an O vacancy with added 2 H near the interface of amorphous Al2O3 on amorphous InGaZn4O7, 0.2 Å into the amorphous Al2O3 from interface 1 by HSE06 hybrid DFT (remark: one site in one model) -> net spin moment (charge state 0) 0.00 μB
Si dangling bond backed by three Si atoms near the interface of SiO2 on Si0.75Ge0.25(001) under strain to Si, 0.8 Å into the Si0.75Ge0.25 from interface 2 by HSE06 hybrid DFT (remark: one site in one model) -> net spin moment (charge state -1) 0.00 μB, length of the Si atom's shortest bond, to Si (charge state -1) 2.379 Å, intrinsic atomic orbital (IAO) charge of the Si atom (charge state -1) -0.29 e
phosphorus atom replacing selenium in a free-standing 1T-SnSe2 monolayer by HSE06 hybrid DFT (remark: such sites, shapes and spins missed their lab check) -> net spin moment (charge +2) 1 μB, distance from the P atom to its nearest neighbour, Se (charge +2) 2.26 Å, Bader charge of the P atom (charge +2) -0.11 e, net spin moment (charge +1) 0.0 μB, distance from the P atom to its nearest neighbour, Se (charge +1) 2.25 Å, Bader charge of the P atom (charge +1) -0.23 e
interstitial H near the monoclinic HfO2(001)/amorphous SiO2 interface, 0.5 Å into the amorphous SiO2 from interface 2, bonded to 1 O at charge +1, bonded to 2 Hf at charge -1 by HSE06 hybrid DFT (remark: one site in one model) -> net spin moment (charge state +1) 0.00 μB, length of the H atom's shortest bond, to O (charge state +1) 0.966 Å, intrinsic atomic orbital (IAO) charge of the H atom (charge state +1) 0.41 e
one O2 molecule on a suspended pristine bilayer of hexagonal SiO2, in its physisorption well by rev-vdW-DF2 on r2SCAN+rVV10 geometries -> net spin moment 2 μB
single oxygen vacancy with 2 extra H near the amorphous SiO2/amorphous InGaZnO4 heterointerface (model 2), 1.3 Å into the amorphous InGaZnO4 from interface 2 by HSE06 hybrid DFT (remark: one site in one model) -> net spin moment (charge state 0) 0.00 μB
near-interface H interstitial in SiO2/Si(111), 2.5 Å into the Si from interface 2, bonded to 2 Si at charge +1, bonded to 1 Si at charge -1 by HSE06 hybrid DFT (remark: one site in one model) -> net spin moment (charge state -1) 0.00 μB, length of the H atom's shortest bond, to Si (charge state -1) 1.712 Å, intrinsic atomic orbital (IAO) charge of the H atom (charge state -1) -0.25 e
Ga vacancy with added 2 H near the interface of amorphous HfO2 on amorphous InGa3Zn2O8, 3.0 Å into the amorphous InGa3Zn2O8 from interface 1 by HSE06 hybrid DFT (remark: one site in one model; the passivant doesn't stay bonded at the defect) -> net spin moment (charge state +1) 0.00 μB